First-principles data

Q: What does HISS+SOC give for a cadmium telluride(010) slab [Pbca] (4.6 Å slab)?
A: The theoretical energy band gap is 3.06 eV.
In experiments on bulk CdTe (F-43m), the band gap is 1.5 eV (bulk).

Task: estimate the PBEsol+D3(BJ) result for arsenic trisulfide [C2].
Answer: theoretical energy band gap 0.53 eV
As measured, As2S3 (amorphous, glass) has a band gap of 2.4 eV (approximate value).